DFT results

## low-cristobalite SiO2 (101) facet terminated by single silanols at 4.9/nm², O atom (in C7H9MgO3; bonded to 2 O) of the adsorbed product of the step O-Mg(EtCp)* + O3 → O-Mg(EtCpO3)* (earlier: Mg(EtCp)2 binds at O-H and loses EtCp as EtCpH), coverage 0.61 per nm²
r2SCAN ΔSCF on r2SCAN+rVV10 geometries results
remark: not checked against measurements; the product may have lower forms
initial-state part of the O 1s shift (relative to O bonded to 2 O in gaseous O3): -5.90 eV

## hydroxylated hexagonal La2O3(0001) (10.0 OH/nm²), surface O atom (bonded to H and 2 La; accepting an H bond from O; level with the adsorbate-free surface's top heavy atom) beside the adsorbed product of the step O-H* + O-AlEt2* → (O)2AlEt* + C2H6 (earlier: AlEt3 monomer binds at O-H and loses Et as C2H6), coverage 0.83 per nm²
r2SCAN ΔSCF on r2SCAN+rVV10 geometries results
remark: its lab check passed, but had no case like this; one of several forms of this termination; the surface is metastable, as it has a lower form; the substrate's O line converged slowly; the product may have lower forms
initial-state contribution to the O 1s core-level shift relative to the substrate peak: 0.70 eV